Simulation summary

Formula & Symmetry & System & Method & Result & experiment \\
\hline
Ti$_{2}$MoC$_{3}$ & Pnma, #62 & - & r2SCAN & shear modulus 211 GPa; elastic modulus 507 GPa & - \\
V$_{2}$O$_{5}$ & Cmm2, #35 & non-spin-polarized & r²SCAN+rVV10 & ΔE$_{f}$ -2.48 eV atom⁻¹ & V2O5 (Pmmn): formation enthalpy = -1559 kJ/mol (298 K) \\
KCdOF & P63mc & - & r²SCAN+rVV10 & mass per unit volume 4.43 g/cm^3; energy relative to the most stable decomposition products 193 meV per atom; E$_{coh}$ per atom 3.44 eV atom⁻¹ & - \\
Be$_{2}$Sn$_{2}$As$_{3}$P & C2, #5 & - & G0W0 from r²SCAN (with r²SCAN's spin-orbit coupling added) & calculated smallest direct gap from G0W0 with spin-orbit coupling 1.59 eV; calculated G₀W₀+SOC gap difference E$_{g}$(direct) − E$_{g}$(fundamental) 0.17 eV & - \\
Fe$_{2}$ZrO$_{4}$ & I$\bar{4}$, #82 & - & HSE06 & calculated min. direct gap 2.19 eV & - \\
AgZnInSe$_{3}$ & Cm, #8 & - & r²SCAN+rVV10 & shear modulus 17 GPa; elastic modulus 46 GPa & - \\
SrGaS$_{3}$ & P2$_{1}$/c, #14 & - & r2SCAN & mass per unit volume 3.57 g/cm^3; energy relative to the most stable decomposition products 64 meV per atom; E$_{coh}$ per atom 4.09 eV atom⁻¹ & - \\
BiTeS$_{4}$ & P1, #1 & - & r²SCAN+rVV10 & average volume per atom 27.1 Å3/atom & - \\
TiMo3Sn2 & P3m1 & - & r2SCAN & ΔE$_{f}$ -0.06 eV atom⁻¹ & - \\
RaRhCuH$_{6}$ & P2$_{1}$2$_{1}$2$_{1}$, #19 & - & r2SCAN & net spin moment 0.00 Bohr magnetons per atom & - \\
KAg5Te3 & P42/mnm & - & HSE06 & calculated min. direct gap 0.24 eV & - \\
Ga4Ge3 & C2/m & - & r2SCAN & ΔE$_{f}$ 0.03 eV atom⁻¹ & - \\
Ba$_{2}$Sb & I4/mmm, #139 & - & r²SCAN+rVV10 & shear modulus 12 GPa; elastic modulus 31 GPa & - \\
Bi$_{8}$IrO$_{15}$ & P1, #1 & - & HSE06 & calculated VBM–CBM gap 1.23 eV & - \\
Hg$_{2}$ZnS$_{3}$ & P2$_{1}$2$_{1}$2$_{1}$, #19 & - & r²SCAN+rVV10 & calculated VBM–CBM gap 1.19 eV & - \\
CsSeO$_{2}$F & Pnma, #62 & - & DD-RSH-CAM & calculated E$_{g}$ (DD-RSH-CAM) 6.33 eV & - \\
TaZn & P6$_{3}$/mmc, #194 & - & r2SCAN & net spin moment 0.00 Bohr magnetons per atom & - \\
Ti$_{15}$CrAl$_{16}$ & P4/mmm, #123 & - & r2SCAN & mass per unit volume 3.89 g/cm^3; E$_{coh}$ per atom 4.52 eV atom⁻¹; total density of states (TDOS) at E$_{F}$ 0.581 per eV per atom & - \\
Rb$_{3}$AgO & Pm$\bar{3}$m, #221 & - & r2SCAN & mass per unit volume 3.63 g/cm^3; energy relative to the most stable decomposition products 74 meV per atom; E$_{coh}$ per atom 2.17 eV atom⁻¹ & - \\
Te$_{2}$SO$_{3}$ & P1, #1 & - & r²SCAN+rVV10 & ΔE$_{f}$ -0.84 eV atom⁻¹ & - \\
tetragonal Nb3MnC & P4/nmm & - & r2SCAN & ΔE$_{f}$ -0.23 eV atom⁻¹ & - \\
TaNb$_{7}$Mn$_{16}$Sn$_{8}$ & F$\bar{4}$3m, #216 & - & r2SCAN & largest atomic magnetic moment 3.56 μB; μ$_{0M}$ 0.95 T; absolute spin polarisation at the Fermi level 10 %; energy of the lowest non-ferromagnetic order relative to the ferromagnetic state 172 meV per magnetic atom & - \\
CuV$_{2}$S$_{4}$ & P$\bar{3}$m1, #164 & non-spin-polarized & r2SCAN & mass per unit volume 4.14 g/cm^3; E$_{coh}$ per atom 4.40 eV atom⁻¹; total density of states (TDOS) at E$_{F}$ 0.695 per eV per atom & CuV2S4 (spinel, Fd-3m): density = 4.12 g/cm³ (X-ray density) \\
CdSnAs & P6$_{3}$mc, #186 & - & r²SCAN+rVV10 & calculated VBM–CBM gap 0.00 eV & - \\